formula	symmetry	case	theory	remark	result
amorphous gallium zinc oxide with an atomic Ga:Zn ratio of 1:2	-	O atom (bonded to 4 Zn; 2.66 Å from the defect) at interstitial H (charge +1; as a hydroxyl; nearest metals Ga at 2.5 Å, Zn at 2.6 Å, Zn at 2.7 Å, Ga at 2.8 Å and Zn at 3.0 Å)	r²SCAN	not checked against measurements; a learned potential made the glass; includes a lasting rearrangement of the glass; without the cell's charged background, about 0.2 eV higher per unit of positive charge; with the core hole its sign may differ	initial-state O 1s binding-energy shift (relative to its element's mean in the defect-free film) 0.06 eV; initial-state O 1s binding-energy shift (relative to the same atom without the defect) 0.07 eV
alpha-GaN	-	Li(i) defect, charge +1, C3v symmetry, local vibrational mode: the highest of 2, 2-fold degenerate, in a phonon gap	r²SCAN	its lab check passed, but had no case like this	harmonic wavenumber 519 cm-1
amorphous indium gallium oxide with an atomic In:Ga ratio of 1:2	-	O atom (bonded to 2 In and 2 Ga; 3.98 Å from the defect) at interstitial H (charge -1; as H on metal; nearest metals Ga at 1.5 Å, Ga at 2.8 Å, Ga at 3.0 Å, Ga at 3.3 Å and In at 3.4 Å)	LAK on r²SCAN geometries	such values missed their lab check; a learned potential made the glass; usually not the lowest form at this charge; the sign means little, as η is near 1	quadrupole coupling C_Q of ¹⁷O -3.75 MHz
monoclinic ZrO2	-	La(Zr)-Cl(O), q = +2, 3-fold coordinated O site, host O–Zr bond lengths 2.05–2.16 Å	r²SCAN	-	Bader charge of O (one atom 3.1 Å from the defect's centre, the higher in value of 2 sorts there) -1.14 e; Bader charge of Zr (one atom 3.3 Å from the defect's centre) 2.65 e; Bader charge of O (mean over 2 atoms 3.3 Å from the defect's centre) -1.32 e; Bader charge of O (mean over 2 atoms 3.6 Å from the defect's centre) -1.35 e; Bader charge of O (one atom 3.7 Å from the defect's centre) -1.34 e; Bader charge of O (one atom 3.8 Å from the defect's centre) -1.29 e
Ge(110) covered by 1 ML H (one per top Ge atom)	-	etch step Cl2(g) → Cl (on a further H) + Cl (on the site's own Ge and its neighbour Ge), with the surface's Ge-Ge (the named bond) and Ge-Ge and Ge-H parted, which frees HCl (the first reaction of Cl2 near the Ge-Ge back bond of (*Ge)(*GeH)GeCl2; once the site has reacted with 1 HCl), in-plane supercell area: 1.36 nm2	r²SCAN+rVV10	-	Cl-Cl distance at the transition state (a bond that the reaction breaks) 2.15 Å; lower bound on the transition state's imaginary frequency 101 cm-1
TaN	P-6m2, hexagonal	Ir diffusion via vacancies, N-site substitutional–vacancy pair, vacancy also on the N site	optB86b-vdW on r²SCAN geometries	not checked against measurements; activation energies built on it missed their lab check	migration barrier (within the (001) plane) 3.74 eV; upper bound on the migration barrier (in all three dimensions) 4.28 eV; top of the highest hop in which the guest moves (above the lowest guest-vacancy pair) 3.74 eV
ferroelectric TaLiO3	R3c, rhombohedral	Ag(Li) defect	r²SCAN with HSE06 band edges	less sure for a partly filled d or f shell; a charge may not be stable; the host's gap is unsure	transition level above valence band (+1/0) 1.86 eV; transition level below conduction band (+1/0) 3.58 eV
unsupported (110) thin film of I41/amd anatase TiO2 with a thickness of 12 metal-atom layers	-	25 Å² surface cell, 1 HF added to each of the top and bottom faces	r²SCAN on r²SCAN+rVV10 geometries	not checked against measurements; these methods wrongly put other TiO2 phases below rutile	energy relative to the bulk rutile (P42/mnm) phase and free HF at 0 K -21.4 meV per cation; energy of the crystal that it was cut from relative to the bulk rutile (P42/mnm) phase -42.5 meV per cation